Computed values

When Fe₇InCN (F4̄3m) is calculated with r2SCAN, the density of states within about 0.4 eV of the Fermi energy is 0.636 states/eV per atom, the degree of spin polarisation around EF is -67.94 %, the Hill shear modulus is 76.23 GPa, the Young's modulus (Voigt–Reuss–Hill average) is 200.8 GPa, the max. atomic spin moment ms is 3.197 Bohr magnetons and the ΔH_mix relative to Fe₇InN₂ (Fm3̄m) and Fe₇InC₂ (Fm3̄m) is -8.392 meV/atom.
We ran HSE12s on substitutional tungsten on the titanium site (WTi) (14-fold site) in Ti₃MnRh₂ (P4/mmm) (on 1 of 12 sublattice sites) and found that its density of states within about 0.4 eV of the Fermi energy is 0.510 states/eV per atom.
We ran HSE06 on HPbOI (C2/m) and found that its computed VBM–CBM gap is 3.01 eV.
When In substituting for Ga (site 3 of 3) in Sr2IrPt3Ga4 (C222) (1 in 12) is calculated with r2SCAN, the energy of substitution is 0.77 eV.
We ran PBEsol on the (0001) surface of BaPb3 (R-3m) (5.7 Å film) (remark: doubtful) and found that its density of states within about 0.2 eV of the Fermi energy is 0.465 states/eV per atom.
When Cu2CdGeSeS3 (Cm) is calculated with r2SCAN, the strong-absorption edge at α = 10 × 10⁴ cm⁻¹ is 1.756 eV, the power reflection coefficient at 589 nm is 28.06 %, the optical constant n at 589 nm is 2.974, the Im(ñ) at 589 nm is 0.862, the optical constant n at 193 nm is 2.235 and the Im(ñ) at 193 nm is 1.571.
When Zr₃Zn₃N (Fd3̄m) is calculated with vdW-DF, the density of states within about 0.4 eV of the Fermi energy is 0.660 states/eV per atom.
When Sc6Zn5Si (Cmmm) is calculated with r²SCAN+D3(BJ), the density of states within about 0.4 eV of the Fermi energy is 0.632 states/eV per atom.
We ran HSE06 on the (110) surface of ZrPtZn2 (F-43m) (8.9 Å film) (remark: doubtful: it includes the strain energy of another functional's geometry) and found that its surface energy is 1.53 J m⁻².
When Ba substituting for Cs (site 1 of 2) in Cs3ReO4 (I-42m) (1 in 12) is calculated with PBEsol (remark: doubtful: two programs disagree under PBEsol), the energy of substitution is -0.07 eV.
We ran PBEsol on a (101) slab of NaBeP (P4/nmm) (13.0 Å thick) and found that its ionisation energy is 4.40 eV.
We ran r2SCAN on substitutional gallium on the arsenic site (GaAs) in Pt₅NiAs (Pmmm) (on 1 of 4 sublattice sites) (remark: doubtful: the cells may be in different spin or electronic states, so their differences needn't come from the stated change) and found that its density of states within about 0.4 eV of the Fermi energy is 0.691 states/eV per atom and its max. atomic spin moment ms is 1.339 Bohr magnetons.